First-principles data

At the PBEsol level, Zr4Pd4In2BiSb (I-4) ((001) biaxial strain, ε = +1%) shows a calculated E_g^dir of 0.404 eV. According to rVV10, C14H8Hg2I4S6 (P-1) ((001) biaxial strain, ε = +0.75%) has a calculated E_g^dir of 1.723 eV. According to N12-SX, a two-dimensional crystal of AlB3N2P2 has a calculated E_g^dir of 3.259 eV. According to HSE06, CsNa2SbSe4 (I-42m) (+1.6% strain along the [100] axis, no transverse cell relaxation) has a calculated E_g^dir of 2.735 eV, a harmonic average of the effective mass of holes over crystal directions of 1.639 m0, an energy difference ΔE with respect to the unstrained lattice of 0.806 meV per atom and a σ_uniaxial (tensile > 0) of 0.544 GPa. At the HSE06 level, CaRhO6Br (P312) (+2.4% biaxial strain in the (0001) plane) shows a calculated E_g^dir of 2.669 eV, an energy difference ΔE with respect to the unstrained lattice of 14.61 meV per atom and an avg. in-plane stress (+ = tension) of 8.137 GPa. According to HSE06, Pb2HgSTeSe (Cm) has a calculated E_g^dir of 1.096 eV. At the HSE06 level, YScCu2O4 (P-3m1) shows a calculated E_g^dir of 3.989 eV. At the HSE06 level, Ca3In2O6 (I4/mmm) shows a calculated E_g^dir of 3.482 eV and a harmonic average of the effective mass of holes over crystal directions of 0.843 m0. At the HSE06 level, CuAgHgSnTe4 (I-4) shows a calculated E_g^dir of 0.272 eV. At the LDA level, orthorhombic calcium zirconate (Pnma) shows a calculated E_g^dir of 3.931 eV. According to r2SCAN+rVV10, RhTeBr (P3m1) has a calculated E_g^dir of 1.378 eV. According to HSE06+D3(BJ), C9H5N (P-1) ((001) biaxial strain, ε = +1.5%) has a calculated E_g^dir of 3.915 eV. According to r²SCAN, Sr4CdS5 (I4/m) has a calculated E_g^dir of 2.636 eV. At the HSE06 level, LaPtSbO6 (P312) ((10-10) biaxial strain, ε = -1.6%) shows a calculated E_g^dir of 4.325 eV, an energy difference ΔE with respect to the unstrained lattice of 5.090 meV per atom and an avg. in-plane stress (+ = tension) of -3.452 GPa. According to HSE06+D3, YClAt2 (R3m) has a calculated E_g^dir of 2.762 eV and a harmonic average of the effective mass of holes over crystal directions of 0.536 m0. At the evGW0@r2SCAN level, C2N2S3 (Pnma) shows a calculated E_g^dir of 5.702 eV.